First-principles data

| formula | symmetry | case | functional | work function Φ [eV] |
|---|---|---|---|---|
| Ca2RhZn3 | No. 194 | (10-10) face, film thickness 9.2 Å | hybrid DFT (HSE06) | 2.60 |